Simulation summary

With PBE0-D3(BJ), we obtain for gaseous SiMe3(GeH3) a molecular dipole of 1.51 D, an energy of the highest-lying occupied molecular orbital of -7.45 eV, a calculated ε<sub>LUMO</sub> − ε<sub>HOMO</sub> of 7.11 eV, an E<sub>ZPVE</sub> of 351.8 kJ/mol, a standard-state entropy at 298 K of 403 J/(mol K) and a calculated harmonic wavenumber of the strongest IR absorption band of 2117 cm^-1.
With r2SCAN+rVV10, we obtain for a 3-atom Sn cluster on monolayer WSe2 (lowest flat-lying form) a d<sub>min</sub>(Sn-Sn) in the cluster of 3.01 Å, a distance to the nearest surface Se atom of 2.73 Å, a sum of the Bader charges of the cluster atoms of 0.30 e, a total Hirshfeld spin moment of the cluster of 0.0 μ_B and an E<sub>adh</sub>, frozen free-cluster reference (positive = bound) of 1.07 eV.
Calculations on the surface reaction SiClI<sub>2</sub>* → SiI<sub>2</sub>* + Cl* on the Si-terminated PtSi(011) surface (axes b < a < c) with harmonic transition-state theory on RPBE//rev-vdW-DF2 (remark: a bond is so stretched that an adsorbate may be little more than its pieces; an earlier saddle may be higher; further bonds break past the saddle) yield a lg(k<sub>fwd</sub>/s⁻¹) at 200 °C of 11.6, a lg(k<sub>fwd</sub>/s⁻¹) at 300 °C of 11.8 and a lg(k<sub>fwd</sub>/s⁻¹) at 400 °C of 11.9.
Calculations on a 6-atom Ta cluster on Cu(111) (unreacted with the surface) with RPBE (remark: the same calculation in r2SCAN+rVV10 missed its lab check; a larger cell may hold a lower, longer shape) yield an energy of the heaped or upright form less the flat-lying form of -0.65 eV.
Calculations on the reaction Rh(CH2CHCH2)3(g) + AlI3(g) + 3/2 H2(g) → RhAl(s) + 3 CH3CHCH2(g) + 3/2 I2(g) with r2SCAN+rVV10//rev-vdW-DF2 (remark: this method missed its lab check, putting depositions too far uphill) yield an E<sub>elec</sub>(products) − E<sub>elec</sub>(reactants) of -1.31 eV, a ΔG<sub>rxn</sub> (200 °C, each gas at 1 bar) of -2.14 eV, a ΔG<sub>rxn</sub> (300 °C, each gas at 1 bar) of -2.36 eV and a ΔG<sub>rxn</sub> (400 °C, each gas at 1 bar) of -2.56 eV.
Calculations on near-interface Si dangling bond (back bonds: 2 Si, 1 O) in a HfO<sub>2</sub>/SiO<sub>2</sub>/Si(001) stack (0.5 Å into the Si from interface 4, the lower (001) face of Si against SiO2, total charge 0, reaction: Si-H + H′2 → Si-H′ + HH′) with HSE06 (remark: one path at one site in one model; the reactants have a lower arrangement; this method missed its lab check) yield an E(initial) w.r.t. isolated passivated site (q = 0) + gas-phase H<sub>2</sub> of 0.52 eV.
With ωB97M-V/SMD//B3LYP-D4 with no outer waters, we obtain for the aqueous conversion of [Ga(C3H2O4)(H2O)4]⁺ (octahedral, singlet, ligand bound by 2 carboxyl O) to [Ga(C3H3O4)(OH)(H2O)4]⁺ (octahedral, singlet, ligand bound by 1 carboxyl O, protonated at carboxyl O) (balanced by liquid water; ligand, in any protonation state: malonate) (remark: not checked against measurements) a standard Gibbs energy difference (products − reactants) at 25 °C of 20.0 kJ/mol.
Calculations on a P-on-O substitution in C-type Dy<sub>2</sub>O<sub>3</sub> with DD-RSH-CAM yield a closest phosphorus–oxygen distance, charge state +5 of 1.56 Å, an off-center displacement of P (charge state +5) of 2.38 Å, a closest phosphorus–oxygen distance, charge state +1 of 1.73 Å, an off-center displacement of P (charge state +1) of 1.47 Å, a closest phosphorus–dysprosium distance, charge state -1 of 2.50 Å and an off-center displacement of P (charge state -1) of 0.63 Å.